At the PBEsol level, a (010)-oriented surface of ordered InP0.4Sb0.6 in Immm (5.8 Å slab) shows an electronic DOS in a window of about ±0.2 eV centered on the Fermi energy of 0.562 states/eV per atom.
According to HSE06, the (10-10) surface of Y3NiIn5 in P-62m (19.1 Å film) has an electronic DOS in a window of about ±0.2 eV centered on the Fermi energy of 0.370 states/eV per atom.